We ran transition-state theory on rev-vdW-DF2//r2SCAN+rVV10 (no better than guessing on published processes) on the initial uptake of MoCl5 after the inhibitor 1-octanethiol (100 Pa; a full layer wherever it stays) on bare Mo(110) versus amorphous Si3N4 with 4.3 NH2 and 4.3 NH per nm² (precursor at 10 Pa) (remark: this method missed its lab check on sticking probabilities; first steps on ideal surfaces, not a film's selectivity; one patch of a glass that a learned potential made; the limits are for a further step that takes 1 s or no time; the slab has a lower form; this approach missed its lab check on selectivity; uptake on Mo(110) is rough; uptake on Si3N4 may be too high) and found that its lower limit of log10 of the uptake-rate ratio Mo(110)/Si<sub>3</sub>N<sub>4</sub> at 550 °C is -18.5 and its log10(uptake rate on Mo(110) / uptake rate on Si<sub>3</sub>N<sub>4</sub>) at 550 °C, upper limit is -17.5.